Calculated properties

Within r²SCAN+rVV10, Ba-substituted polar orthorhombic ZrO2 with Ba on 6.25% of cation sites and 3.12% of the O sites vacant to compensate it ((111) film, εxx = εyy = -2%, single SQS cell (Zr30Ba2O62), lowest unconstrained switching pathway found, 32 f.u. switched) is found to have a transition-state cell volume normalised by the number of cation sites of 33.80 Å3 and a calculated bandgap energy (at the transition state) of 4.0 eV.

Al,Gd-codoped polar orthorhombic (Pca2_1) HfO2 with Al on 6.25% and Gd on 6.25% of the cation sites and compensating vacancies on 3.12% of the O sites (zero stress, single Hf28Al2Gd2O62 SQS, homogeneous polarization switching via Pbcm, O ions crossing the cation planes) was studied in r²SCAN+rVV10 (remark: the polar phase is strongly distorted; 4f levels left out), where its transition-state cell volume normalised by the number of cation sites equals 32.73 Å3 and its calculated bandgap energy (at the transition state) equals 3.9 eV.

tetragonal P42/nmc HfO2 with C occupying 1.56% of anion sites and compensating V_O on 1.56% of O sites (Hf32CO62 cell at its equilibrium lattice parameters) was studied in r²SCAN+rVV10 (remark: the tetragonal cell is distorted, and is tetragonal only on average; the atoms moved further after the cell was relaxed, which leaves some stress), where its unit-cell volume per cation site equals 33.06 Å3.

polar orthorhombic (Pca21) ZrO2 ((011) film biaxially strained by 0%, P reversal in 32 f.u., lowest path found, path unconstrained) was studied in r²SCAN+rVV10, where its transition-state cell volume normalised by the number of cation sites equals 34.09 Å3 and its calculated bandgap energy (at the transition state) equals 4.7 eV.

Ca-Hf co-doped wurtzite AlN with 16.7% Ca and 16.7% Hf on the cation sites ((0001) film, εxx = εyy = 0%, single SQS cell (Al32Ca8Hf8N48), lowest unconstrained switching pathway found, 48 f.u. switched) was studied in r²SCAN+rVV10, where its transition-state cell volume normalised by the number of cation sites equals 24.51 Å3, its saddle-point c/a ratio equals 1.578 and its calculated bandgap energy (at the transition state) equals 2.1 eV.